Calculated properties

Compound; System; Method; Remark; Bond length d(Rh-H) [Å]; d_min(Rh–Rh) [Å]; Longest Rh–Rh bond [Å]; Distance from surface Rh to the bonded P atom of the adsorbate [Å]
adsorbate-free Rh(111); "surface Rh atom (bonded to H and 9 Rh, and to P of the adsorbate; 0.1 Å above the adsorbate-free surface's top heavy atom; one of 2 alike) beside reacted PH3 (split into HP (on Rh) and 2 × H (on Rh)), at a coverage of 1.01/nm²"; r2SCAN+rVV10; other products may be lower; 1.79; 2.68; 2.80; 2.20